Computed values

DFT (LDA) predicts that WV2C2Si in P63/mmc, No. 194 has a density of states within about 0.4 eV of the Fermi level of 0.731 states/eV per atom.
PET-OMAD-S (machine-learned potential) predicts that K2MgZnAs2 in P-4m2, No. 115 (remark: without LO-TO splitting) has a highest zone-center phonon frequency of 287 cm⁻¹.
DFT (r2SCAN) predicts that CoHgC4N4Se3S in P1 has a volume of 21.7 Å³ per atom.
SOGGA predicts that CsHgBiBr3Cl3 in P1 has a mean electron effective mass of 1.03 electron masses.
r²SCAN+D3(BJ) gives HfZrTiS6 in P3m1, No. 156 ([11-20] axis strained uniaxially by +1.5%) a calculated band gap of 0.59 eV.
HSE12s gives ScNiMg in P-62m, No. 189 a density of states within about 0.2 eV of the Fermi level of 0.652 states/eV per atom.
DFT (r2SCAN) gives Be2Pb3S3Se2 in R-3m, No. 166 a volume of 21.4 Å³ per atom.
hybrid DFT (HSE06) gives MoPt2Ni2 in C2/m, No. 12 an elastic Debye temperature of 370.9 K.